Formula  Symmetry  Case  Functional  Remark  Result  lab value
Co₂PBr  P6̄m2  -1.5% equibiaxial strain in (0001), other strain components zero  MACE-MPA-0 (machine-learned potential)  -  lowest optical phonon at the zone centre (negative if imaginary) 69.62 cm⁻¹  -
NbTa₂TiC₄  C2/m  -  PET-MAD-S 1.6 (machine-learned potential)  -  lowest optical phonon at the zone centre (negative if imaginary) 105.2 cm⁻¹  -
HfMgO₃  P4mm  -  PBEsol  -  lowest optical phonon at the zone centre (negative if imaginary) 67.08 cm⁻¹  -
Ge₉Si  I4̄m2  under +2.25% shear between [100] and [001]  PBE+D3(BJ)  -  lowest optical phonon at the zone centre (negative if imaginary) 60.66 cm⁻¹  -
MgPb₂SeTe₂  P3̄m1  -  PET-OMat-S (machine-learned potential)  -  lowest optical phonon at the zone centre (negative if imaginary) 42.02 cm⁻¹  -
Cd3ZnSe4  P-43m  -  PET-OMat-S (machine-learned potential)  -  lowest optical phonon at the zone centre (negative if imaginary) 43.22 cm⁻¹  -
TaBiBa₂O₆  Pmm2  -  PBEsol  doubtful  lowest optical phonon at the zone centre (negative if imaginary) 33.09 cm⁻¹  -
nitratine (NaNO₃)  R3̄c  +1.5% (0001) biaxial strain  PBEsol  -  lowest optical phonon at the zone centre (negative if imaginary) 70.55 cm⁻¹; mean electronic relative permittivity 2.273; long-wavelength refractive index (mean over directions) 1.508; birefringence (extraordinary less ordinary index) -0.231  unstrained NaNO3 (nitratine, R-3c): refractive index 1.5 (at 589 nm, mean refractive index); unstrained NaNO3 (nitratite, R-3c): size of the birefringence 0.251 (at 589 nm, uniaxial negative)
h-ScN  -  -  PBE  -  lowest optical phonon at the zone centre (negative if imaginary) 226.8 cm⁻¹  -
GaScN₂  P3m1  -  PBE  -  lowest optical phonon at the zone centre (negative if imaginary) 143.6 cm⁻¹  -
CuPt-ordered AlGaAs₂  R3m  -  r2SCAN  -  lowest optical phonon at the zone centre (negative if imaginary) 70.57 cm⁻¹  -
CdS  P6₃mc  lattice parameters set to CdSe values  Stillinger-Weber (force field)  -  lowest optical phonon at the zone centre (negative if imaginary) 90.84 cm⁻¹  -
In3GaP4  P-4m2  -0.8% biaxial strain in the (001) plane  GFN1-xTB (tight binding)  -  lowest optical phonon at the zone centre (negative if imaginary) 50.81 cm⁻¹  -
AlYO₃  R3̄c  +1.5% (0001) biaxial strain  LDA  -  lowest optical phonon at the zone centre (negative if imaginary) 59.48 cm⁻¹  -
Bi2S3  R-3m  -  PET-MAD-S 1.6+D3(BJ) (machine-learned potential)  -  lowest optical phonon at the zone centre (negative if imaginary) 41.88 cm⁻¹  -
AgLaO₂  R3̄m  -  PBEsol  -  lowest optical phonon at the zone centre (negative if imaginary) 86.81 cm⁻¹; mean electronic relative permittivity 4.923; long-wavelength refractive index (mean over directions) 2.219; birefringence (extraordinary less ordinary index) -0.078  -
Ge3Si5  P3m1  -1.5% biaxial strain in the (0001) plane, other dimensions held  PET-MAD-S 1.6 (machine-learned potential)  -  lowest optical phonon at the zone centre (negative if imaginary) 67.87 cm⁻¹  -
SnHgSe2  R-3m  -  MACE-MPA-0 (machine-learned potential)  -  lowest optical phonon at the zone centre (negative if imaginary) 48.65 cm⁻¹  -
Fe₂BiLaO₆  R3  -  SevenNet-0 (machine-learned potential)  -  lowest optical phonon at the zone centre (negative if imaginary) 81.85 cm⁻¹  -
Pb₂Ni₃La  P6/mmm  -  PET-OMat-S (machine-learned potential)  -  lowest optical phonon at the zone centre (negative if imaginary) -68.95 cm⁻¹  -
PbZrBa₂O₆  Fm3̄m  -  revTPSS  -  lowest optical phonon at the zone centre (negative if imaginary) -71.14 cm⁻¹  -
PtZrSi  F4̄3m  -1.5% (001) biaxial strain  PET-MAD-S 1.6+D3(BJ) (machine-learned potential)  -  lowest optical phonon at the zone centre (negative if imaginary) 226.6 cm⁻¹  -
NiZnPCl  I4̄m2  -  MACE-MPA-0 (machine-learned potential)  -  lowest optical phonon at the zone centre (negative if imaginary) 29.64 cm⁻¹  -
Au2ZnSnS4  I-42m  -  PET-OMat-S (machine-learned potential)  -  lowest optical phonon at the zone centre (negative if imaginary) -30.58 cm⁻¹  -
Pb₄As₂O  I4/mmm  -  PBEsol  -  lowest optical phonon at the zone centre (negative if imaginary) -113.9 cm⁻¹  -
MnP-type IrSi  Pnma  under +4.5% shear between [100] and [010]  MACE-MPA-0 (machine-learned potential)  -  lowest optical phonon at the zone centre (negative if imaginary) 60.15 cm⁻¹  -
ZrTiSe4  -  sheet  r2SCAN  -  lowest optical phonon at the zone centre (negative if imaginary) -64.88 cm⁻¹  -
GaZnAg₄La₂  R3̄m  -  PET-MAD-S 1.6 (machine-learned potential)  -  lowest optical phonon at the zone centre (negative if imaginary) 21.30 cm⁻¹  -
MgCdZnO3  Cm  -  MACE-MPA-0 (machine-learned potential)  -  lowest optical phonon at the zone centre (negative if imaginary) 83.75 cm⁻¹  -
Ga₂ScYN₄  I4̄  -  PET-OMat-S+D3(BJ) (machine-learned potential)  -  lowest optical phonon at the zone centre (negative if imaginary) 175.5 cm⁻¹  -
Al₂Rh  Fm3̄m  -  MACE-MPA-0 (machine-learned potential)  -  lowest optical phonon at the zone centre (negative if imaginary) 227.9 cm⁻¹  -
GaInSbAs  R3m  -  PBE  -  lowest optical phonon at the zone centre (negative if imaginary) 40.10 cm⁻¹  -